| formula | symmetry | case | theory | surface energy [J/m2] |
|---|---|---|---|---|
| Ag3Zn3Al2 | C2/m | (010) surface, 6.9 Å film | GGA-PBEsol | 0.88 |